Simulation summary

substrate-free ZrO2 film 5 cation layers thick, cut parallel to the (-111) plane of the monoclinic P21/c crystal, clean surface | r²SCAN+rVV10 (remark: not checked against measurements; the k-mesh can miss a band edge) | VBM depth below the mean vacuum level of the two faces: 6.84 eV | electron affinity referenced to the mean vacuum level of the two surfaces: 2.92 eV | theoretical bandgap energy (counting any surface states): 3.92 eV
substrate-free HfO2 film 8 cation layers thick, cut parallel to the (001) plane of the monoclinic P21/c crystal, each surface carrying 2 added H2O per 26 Å² | HSE06 on r²SCAN+rVV10 geometries (remark: this method missed its lab check; sensitive to the arrangement of H; the k-mesh can miss a band edge) | mean bulk-based ionization potential (IP) of the top and bottom surfaces: 7.00 eV
a free-standing (001) film of 2 cation layers cut from monoclinic (P21/c) Hf0.5Zr0.5O2, Hf and Zr in alternate planes, in-plane lattice relaxed, with areas as cut, bare | one-shot HSE06 on r²SCAN+rVV10 orbitals and geometries (remark: not checked against measurements; the film left that phase as it relaxed, and what it became depends on the search; the k-mesh can miss a band edge) | VBM depth below the mean vacuum level of the two faces: 9.43 eV | electron affinity referenced to the mean vacuum level of the two surfaces: 2.85 eV | theoretical bandgap energy (counting any surface states): 6.58 eV
unsupported (-201) thin film of β-phase (C2/m) Ga2O3 with a thickness of 6 cation layers, Miller indices based on a 12.2 × 3.0 × 5.8 Å unit cell, relaxed in-plane lattice constants, areas taken before relaxation, unpassivated | one-shot HSE06 on r²SCAN+rVV10 orbitals and geometries (remark: not checked against measurements; the k-mesh can miss a band edge) | VBM depth below the mean vacuum level of the two faces: 8.83 eV | electron affinity referenced to the mean vacuum level of the two surfaces: 4.79 eV | theoretical bandgap energy (counting any surface states): 4.03 eV